DFT results

- ZnWO4 (P2_1/c), (001) slab, 7.7 Å thick: HISS computed band gap 4.2 eV
- WMoSe2Te2 (Cm): optB88-vdW hole mass (harmonic mean over directions) 1.597 m_e
- HfPdSi (Pnma), As substituting for Si, 1 in 8: r2SCAN+D3(BJ)-ATM+SOC computed gap between filled and empty levels 0.000 eV
- Ti2MoBi (P4/mmm): GGA-PBEsol density of states within about 0.4 eV of the Fermi level 0.766 states/eV per atom